{"compound": "amorphous Al2O3 with 7.2 OH per nm²", "system": "WCl5 adsorbed on a full inhibitor layer of (dimethylamino)trimethylsilane (bound by SiMe3(NMe2) + H* → SiC3H9* + C2H7N; 2.7 per nm²), 1.11 nm² cell", "method": "transition-state theory on rev-vdW-DF2//r2SCAN+rVV10", "remark": "not checked against measurements; one patch of a glass that a learned potential made; the slab has a lower form; with estimated vibrations", "lg(k_des/s⁻¹), molecular desorption, T = 250 °C": 12.6}
{"compound": "amorphous SiO₂ with 4.1×10¹⁴ OH/cm²", "system": "(2,4-dimethylpentadienyl)(ethylcyclopentadienyl)ruthenium adsorbed on a full inhibitor layer of acetic acid (bound by AcOH + OH* → C2H3O2* + H2O; 3.4 per nm²), less one molecule per cell,, lateral cell area: 1.45 nm²", "method": "transition-state theory on rev-vdW-DF2//r2SCAN+rVV10", "remark": "not checked against measurements; one patch of a glass that a learned potential made; the slab has a lower form; with estimated vibrations", "lg(k_des/s⁻¹), molecular desorption, T = 150 °C": 11.8}
{"compound": "clean tungsten (110) surface", "system": "HfCl4 adsorbed on a full inhibitor layer of 1-hexene (bound by BuCHCH2 → C6H11* + ½ H2; 3.4 per nm²), lateral cell area: 1.48 nm²", "method": "transition-state theory on rev-vdW-DF2//r2SCAN+rVV10", "remark": "not checked against measurements; with estimated vibrations", "lg(k_des/s⁻¹), molecular desorption, T = 150 °C": 12.4}
{"compound": "clean ruthenium (0001) surface", "system": "(cyclopentadienyl)trimethoxohafnium adsorbed on a full inhibitor layer of acetic acid (bound by AcOH → C2H3O2* + ½ H2; 7.6 per nm²), lateral cell area: 1.57 nm²", "method": "transition-state theory on optB88-vdW//r2SCAN+rVV10", "remark": "not checked against measurements; with estimated vibrations", "lg(k_des/s⁻¹), molecular desorption, T = 150 °C": 11.4, "lg(k_des/s⁻¹), molecular desorption, T = 250 °C": 12.8}